Calculated properties

r²SCAN+rVV10 gives KCr2Te4 (R-3m, no. 166) a compression modulus of 40 GPa. r²SCAN predicts that ReSbO5 (P2_12_12_1, no. 19) has a compression modulus of 10 GPa. r²SCAN+U predicts that ScMo2O6 (P2_1, no. 4) has a compression modulus of 215 GPa. r²SCAN gives Tl2Pb2Te3 (R-3m, no. 166) a compression modulus of 26 GPa.